When the reaction 5/2 Zr(N(CH3)2)4(g) + 2 AlCl3(g) → ZrAl2(s) + 3/2 ZrCl4(g) + 10 CH3NCH2(g) + 5 H2(g) is calculated with rev-vdW-DF2 (remark: this method missed its lab check, putting depositions too far uphill), the electronic energy change of the reaction, ΔE is 12.51 eV, the Δ_rG at 200 °C, p_i = 1 bar for every gas is 2.96 eV, the Δ_rG at 300 °C, p_i = 1 bar for every gas is 1.30 eV and the Δ_rG at 400 °C, p_i = 1 bar for every gas is -0.36 eV.
We ran optB88-vdW//rev-vdW-DF2 on the reaction NiCl2(g) → NiCl2(s) (remark: this method missed its lab check, putting depositions too far uphill) and found that its electronic energy change of the reaction, ΔE is -2.18 eV, its Δ_rG at 200 °C, p_i = 1 bar for every gas is -1.18 eV, its Δ_rG at 300 °C, p_i = 1 bar for every gas is -0.99 eV and its Δ_rG at 400 °C, p_i = 1 bar for every gas is -0.79 eV.